DFT results

Formula & Symmetry & System & Method & net spin moment [μB/atom] \\
\hline
NdScO$_{3}$(100) & Pnma & slab thickness = 5.7 Å & GGA-PBEsol & 0.60 \\
CoPt & - & (001) film, approximately 7 Å thick, with Ni on the outermost Pt sites & r²SCAN & 1.33 \\